* Cu_2 cluster on α-cristobalite SiO2(101) (4.9 NH2/nm²), unreacted adsorbed state: DFT (PBEsol) (remark: the same calculation in r2SCAN+rVV10 missed its lab check; may include a change of the surface itself; the surface is metastable, as it has a lower form) energy of the heaped or upright form less the flat-lying form 0.03 eV
* Ru(10-11) with an adsorbed PhEt layer, 0.93 nm² cell, PhEt: ethylbenzene: rev-vdW-DF2 work function Φ at 1.1 nm⁻² 4.05 eV, layer-averaged Bader charge of the adsorbates at a surface density of 1.1 nm⁻² -0.53 e, work function Φ at 2.2 nm⁻² 3.56 eV, layer-averaged Bader charge of the adsorbates at a surface density of 2.2 nm⁻² -0.54 e, work function Φ at 3.2 nm⁻² 3.22 eV, layer-averaged Bader charge of the adsorbates at a surface density of 3.2 nm⁻² -0.56 e
* Si(110), with one H on each top Si atom, reaction SiH4 → SiH3* + H* (opening one of the surface's Si-Si bonds), 1.25 nm² cell, gas at 10 Pa: transition-state theory on HSE06-D3(BJ)//r2SCAN+rVV10 (remark: r2SCAN+rVV10 missed its lab check on sticking probabilities; the product can fall back, so it assumes a further step that takes 1 s; with estimated vibrations) log10(r_net / s⁻¹) per site at 150 °C, competing reactions neglected -26.1, log10(r_net / s⁻¹) per site at 250 °C, competing reactions neglected -20.7, log10(r_net / s⁻¹) per site at 350 °C, competing reactions neglected -17.8, log10(r_net / s⁻¹) per site at 450 °C, competing reactions neglected -16.9
* a-SiC:H (42 at.% H, Si40C44H60), reaction Si-C + NH3 → Si-NH2 + H-C of one molecule with one Si-C bond, single typical site, bond length 1.91 Å, first shell of target Si: 4 C, of leaving C: 1 H and 3 Si, angles to the bond at C: 107°, 111°, 115°: r2SCAN on r2SCAN+rVV10 geometries (remark: the same calculation in r2SCAN+rVV10 missed its lab check on reaction energies; the glass is a bond-switching model; other bonds change too) reaction energy relative to the gas-phase molecule and the pristine glass (negative = exothermic) 2.73 eV
* a-Si3N4 surface bearing 4.3 NH2 groups and 4.3 NH groups per nm², reaction [C4H10O3Si]H* + HfCp(NMe2)3 → [C4H10O3Si]Hf(C5H5)(NMe2)2* + HNMe2 (HfCp(NMe2)3 = (cyclopentadienyl)tris(dimethylamido)hafnium) at a full inhibitor layer of butyltrihydroxysilane (bound by Si(nBu)(OH)3 + NH2* → SiC4H11O3* + NH3; 3.4 per nm²), less one molecule per cell,, 1.16 nm² supercell: optB88-vdW//r2SCAN+rVV10 (remark: not checked against measurements; its edge-sharing tetrahedra may be unusually reactive; one patch of a glass that a learned potential made; the reference layer relaxed to a lower form; the slab has a lower form) transition-state level, with the zero of energy at the separated reactants -1.40 eV, activation barrier from the adsorbed state 0.16 eV, E(adsorbed products) − E(separated reactants) -2.08 eV, energy of the separated products relative to the separated reactants -1.64 eV
* aqueous [Fe(NH3)(OH)(H2O)3]⁺, trigonal bipyramidal, quintet: B3LYP-D4/C-PCM with no outer waters d(O–H) of the most positively charged hydrogen 0.971 Å, zero-point energy 319.9 kJ mol⁻¹, CN_Fe 5
* clean α-Al2O3(0001) surface, surface Al atom (bonded to 3 O, and to C of the adsorbate; 0.6 Å above the adsorbate-free surface's top heavy atom) beside reacted ZnMe2 (split into CH3Zn (on O) and CH3 (on Al)), surface concentration Γ = 0.73 nm⁻²: r2SCAN on r2SCAN+rVV10 geometries (remark: other products may be lower) Q_Bader of Al (ground state) 2.43 e, final-state Bader charge of Al, including the core-hole charge 2.79 e
* ZnO, point defect Zr_Zn, most stable geometry for each charge state: DD-r2SCAN (remark: not checked against measurements) relaxation volume ΔV_rel of the +2 charge state, Fermi energy at the valence band edge 12.1 Å³, relaxation volume (charge state +2, electron reservoir at the CBM) 17.1 Å³, strain derivative of the defect formation energy, dE_f/dε, for biaxial tension in the (001) plane, q = +2, E_F at the VBM -204 meV/%, formation energy strain slope, uniaxial tension ∥ [100], q = +2, E_F − E_VBM = 0 -56 meV/%
* a free-standing (001) film of 2 cation layers cut from tetragonal (P42/nmc) HfO2, indexed on a 3.6 × 3.6 × 5.2 Å cell, with 2 H2O taken up on each face per 25 Å² cell: r2SCAN+rVV10 (remark: not checked against measurements; the film left that phase as it relaxed, and what it became depends on the search) excess stress per surface in the direction of the 5.04 Å cell edge (positive values tensile) -3.08 N/m, surface excess stress per side of the slab, at right angles to the 5.04 Å cell axis (negative if compressive) -1.52 N/m, magnitude of the shear component of the excess stress per face along the 5.04 Å axis 0.01 N/m
* CH3CO* + O* → CH2CO* + OH* on Ir(211): harmonic transition-state theory on rev-vdW-DF2 (remark: this method missed its lab check on barriers; the barrier may be too low, as DFT didn't follow the whole path) log10 k_fwd (s⁻¹ per site, unit coverages) at 200 °C -4.4, log10 k_fwd (s⁻¹ per site, unit coverages) at 300 °C -1.7, log10 k_fwd (s⁻¹ per site, unit coverages) at 400 °C 0.3, base-10 logarithm of the per-site reverse rate constant in s⁻¹ at 300 °C and unit coverages 0.7
* O-deficient, Ba-doped monoclinic Hf0.5Zr0.5O2 (P21/c), 6.25% of cation sites holding Ba and 3.12% of O sites empty for charge neutrality, epitaxially strained to the (001) plane of the polar phase at +2% biaxial strain, in its own lowest-energy orientation, single Hf15Zr15Ba2O62 SQS: r2SCAN+rVV10 average effective coordination number of O 3.2, average length of bonds to O 2.128 Å
* low-density amorphous InGaZnO4 (5.24 g/cm³), H atom (neighbours Zn at 1.83 Å (which has 4 O), In at 1.90 Å (5 O); nearest O at 2.44 and 2.60 Å) at interstitial H (charge -1; as H on metal; nearest metals Zn at 1.8 Å, In at 1.9 Å, Zn at 2.7 Å, Ga at 2.7 Å and In at 2.8 Å): r2SCAN meta-GGA (remark: such values missed their lab check, which had only other elements; a learned potential made the glass; usually not the lowest form at this charge; includes a lasting rearrangement of the glass; the sign means little, as η is near 1) ²H C_Q -0.028 MHz, electric-field-gradient (EFG) asymmetry η 0.97